DFT results

Calculations on tetragonal (P42/nmc) HfO2 (clamped to the polar phase's (001) plane at 0% biaxial strain, in its own lowest orientation) with HSE06 on r²SCAN+rVV10 geometries (remark: not checked against measurements) yield a computed bandgap energy of 6.37 eV.

With HSE06 on r²SCAN+rVV10 geometries, we obtain for rutile TiO2 with 2 La for Ti and 2 interstitial H in 8 formula units (lowest arrangement found, stress-free, space group P-1) (remark: not checked against measurements; the rutile cell is probably only metastable; the rutile cell is partly reconstructed) a computed bandgap energy of 4.40 eV.

Calculations on La/Ta co-substituted Pca2₁ Hf₀.₅Zr₀.₅O₂ (La on 3.12% of cation sites, Ta on 3.12% of cation sites) (stress-free, one quasi-random Hf15Zr15LaTaO64 cell, uniform polarization reversal with oxygen crossing the cation planes, through Pbcm) with HSE06 on r²SCAN+rVV10 geometries yield a computed bandgap energy (at the transition state) of 5.27 eV.

With DD-PBE0 on r²SCAN+rVV10 geometries, we obtain for MgO in the B1 (NaCl) phase ((111) film clamped to the lattice of NbN, space group R-3m) (remark: not checked against measurements) a computed bandgap energy of 6.72 eV.

With HSE06 on r²SCAN+rVV10 geometries, we obtain for layered hexagonal Al₀.₆₇Sc₀.₃₃N doped with 16.7 cat% La, held flat (clamped to the wurtzite phase's (0001) plane at +2% biaxial strain, one quasi-random Al24Sc16La8N48 cell) (remark: this method missed its lab check) a computed bandgap energy (counting any defect levels) of 2.05 eV.

Calculations on wurtzite AlN with Sc on 33.3% of the cation sites ((0001) film at 0% biaxial strain, one quasi-random Al32Sc16N48 cell, uniform polarization reversal through the layered hexagonal structure) with HSE06 on r²SCAN+rVV10 geometries yield a computed bandgap energy (at the transition state) of 2.49 eV.

With r²SCAN+rVV10, we obtain for non-polar orthorhombic (Pbcn) HfO2 with uncompensated vacancies on 4.69% of the O sites (stress-free, Hf32O61 cell) (remark: not checked against measurements) a computed bandgap energy (counting any defect levels) of 1.34 eV.

Calculations on perovskite-type SrHfO₃ in which calcium replaces 4 of the strontium atoms in 8 formula units (one quasi-random cell, stress-free, space group Pm) with DD-PBE0 on r²SCAN+rVV10 geometries (remark: not checked against measurements) yield a computed bandgap energy of 6.52 eV.

With r²SCAN, we obtain for a monolayer of SnTe isostructural with SnS (at -2% strain along the zigzag axis with the other axis held, relaxed from a polar start) (remark: not checked against measurements) a computed bandgap energy of 0.74 eV.

With GGA-PBEsol, we obtain for monoclinic ZrO₂ (P21/c) alloyed with Ge at 6.25% of the metal sites (clamped to the polar phase's (001) plane at +2% biaxial strain, in its own lowest orientation, one quasi-random Zr30Ge2O64 cell) (remark: not checked against measurements) a computed bandgap energy (counting any defect levels) of 3.47 eV.

Calculations on perovskite-type CaTiO₃ in which hafnium replaces 7 of the titanium atoms in 8 formula units (one quasi-random cell, stress-free, space group P-1) with r²SCAN+rVV10 (remark: not checked against measurements) yield a computed bandgap energy of 3.75 eV.

Calculations on m-ZrO₂ (space group P21/c) with substitutional Nb at 3.12% of cation sites and N at 1.56% of anion sites (stress-free, one quasi-random Zr31NbO63N cell) with HSE06 on r²SCAN+rVV10 geometries (remark: not checked against measurements) yield a computed bandgap energy (counting any defect levels) of 4.58 eV.